Computed values

Formula & Symmetry & Functional & Result \\
\hline
Na3Ce5Cl18 & P-6, no. 174 & r2SCAN+U & mean net atomic charge of Na from Bader analysis 0.90 e; mean net atomic charge of Ce from Bader analysis 2.12 e; mean net atomic charge of Cl from Bader analysis -0.74 e \\
TaPt9Ga2 & P4/mmm, no. 123 & r2SCAN & mean net atomic charge of Ta from Bader analysis 1.90 e; mean net atomic charge of Pt from Bader analysis -0.42 e; mean net atomic charge of Ga from Bader analysis 0.96 e \\